Calculated properties

## triclinic CuPdO₃ [P-1]
r2SCAN+U results
max. atomic-sphere spin moment m_s: 0.65 μ_B

## orthorhombic YMn₂AsN [Cmcm]
r2SCAN meta-GGA results
max. atomic-sphere spin moment m_s: 2.89 μ_B
min E(other magnetic orders) − min E(altermagnetic orders): -128 meV per magnetic atom

## orthorhombic Ti₅In [Cmmm]
r2SCAN meta-GGA results
max. atomic-sphere spin moment m_s: 1.15 μ_B

## monoclinic Fr₂NiI₄ [P2₁/m]
r2SCAN+U+rVV10 results
max. atomic-sphere spin moment m_s: 1.59 μ_B

## monoclinic Eu₂Co₃O₈ [C2/m]
r2SCAN+U results
max. atomic-sphere spin moment m_s: 5.96 μ_B

## Ca2NiIrO6 [C2/m]
r2SCAN+U results
max. atomic-sphere spin moment m_s: 1.67 μ_B

## monoclinic Sc₈CoZn₂ [C2/m]
r2SCAN meta-GGA results
max. atomic-sphere spin moment m_s: 1.33 μ_B

## orthorhombic RbFeCl₄ [Pnma]
r2SCAN+U+rVV10 results
max. atomic-sphere spin moment m_s: 3.90 μ_B
min E(other magnetic orders) − min E(altermagnetic orders): -1.2 meV per magnetic atom

## Zr4MnN2 [Cmcm]
r2SCAN meta-GGA results
max. atomic-sphere spin moment m_s: 3.07 μ_B

## tetragonal Y₂CoNi₃Si₄ [P-4m2]
r2SCAN meta-GGA results
max. atomic-sphere spin moment m_s: 1.08 μ_B

## BaNb(BO3)2 [R-3]
r2SCAN meta-GGA results
max. atomic-sphere spin moment m_s: 0.49 μ_B

## Ba4TiIrO8 [Cmmm]
r2SCAN meta-GGA results
max. atomic-sphere spin moment m_s: 0.45 μ_B

## V2MoAu [P4/nmm]
r2SCAN meta-GGA results
max. atomic-sphere spin moment m_s: 0.82 μ_B

## monoclinic BaFe₂I₈ [C2/m]
r2SCAN+U+rVV10 results
max. atomic-sphere spin moment m_s: 3.82 μ_B

## tetragonal Mg₃ZrAg₂ [P4/mmm]
r2SCAN meta-GGA results
max. atomic-sphere spin moment m_s: 0.53 μ_B

## orthorhombic V₂Pd₈Si [Immm]
r2SCAN meta-GGA results
max. atomic-sphere spin moment m_s: 1.64 μ_B

## MgZr2Co2 [Immm]
r2SCAN meta-GGA results
max. atomic-sphere spin moment m_s: 0.97 μ_B

## orthorhombic CaCoRu₂B₂ [Cmmm]
r2SCAN meta-GGA results
max. atomic-sphere spin moment m_s: 1.60 μ_B

## Hf2Co2Ir2ZnIn [P-4m2]
r2SCAN meta-GGA results
max. atomic-sphere spin moment m_s: 1.40 μ_B
min E(other magnetic orders) − min E(altermagnetic orders): -1.7 meV per magnetic atom

## monoclinic Tl₂SrUSe₄ [P2/m]
r2SCAN+rVV10 results
max. atomic-sphere spin moment m_s: 2.02 μ_B

## cubic Ba₃IrO₆ [Fm-3m]
r2SCAN meta-GGA results
max. atomic-sphere spin moment m_s: 1.18 μ_B

## rhombohedral RaFeO₃ [R3m]
r2SCAN+U results
max. atomic-sphere spin moment m_s: 3.81 μ_B

## Cu3In2(PO4)4 [P21/c]
r2SCAN+U results
max. atomic-sphere spin moment m_s: 0.75 μ_B
mean spin-splitting energy over the uppermost 1 eV of the occupied bands: 0.015 eV
splitting between spin-up and spin-down bands averaged over the bottom 1 eV of empty states: 0.001 eV
min E(other magnetic orders) − min E(altermagnetic orders): 0.2 meV per magnetic atom

## CsCo2Se3 [Cmcm]
r2SCAN+rVV10 results
max. atomic-sphere spin moment m_s: 2.16 μ_B
min E(other magnetic orders) − min E(altermagnetic orders): -43 meV per magnetic atom

## tetragonal YMn₂Si₂C [P4/mmm]
r2SCAN meta-GGA results
max. atomic-sphere spin moment m_s: 2.21 μ_B
min E(other magnetic orders) − min E(altermagnetic orders): -115 meV per magnetic atom

## orthorhombic TiCoZn₂ [Pmmn]
r2SCAN meta-GGA results
max. atomic-sphere spin moment m_s: 1.27 μ_B

## orthorhombic MnNi₆Ga₅ [Cmmm]
r2SCAN meta-GGA results
max. atomic-sphere spin moment m_s: 3.75 μ_B

## hexagonal Hf₃Co₂RhGa₃ [P-62m]
r2SCAN meta-GGA results
max. atomic-sphere spin moment m_s: 0.95 μ_B
mean spin-splitting energy over the uppermost 1 eV of the occupied bands: 0.013 eV
splitting between spin-up and spin-down bands averaged over the bottom 1 eV of empty states: 0.005 eV
maximum current spin polarization: 0.0 %
min E(other magnetic orders) − min E(altermagnetic orders): 9.7 meV per magnetic atom

## Pb2Cu(OH)4Cl2 [P4mm]
r2SCAN+U+rVV10 results
max. atomic-sphere spin moment m_s: 0.72 μ_B

## monoclinic Eu₃Ga₂ [C2/c]
r2SCAN meta-GGA results
max. atomic-sphere spin moment m_s: 6.94 μ_B
min E(other magnetic orders) − min E(altermagnetic orders): -26 meV per magnetic atom

## cubic TiCoPtZn [F-43m]
r2SCAN meta-GGA results
max. atomic-sphere spin moment m_s: 1.59 μ_B

## UN [R-3m]
r2SCAN meta-GGA results
max. atomic-sphere spin moment m_s: 1.55 μ_B
measured: UN (NaCl type): ordered moment 0.75 μB (for U)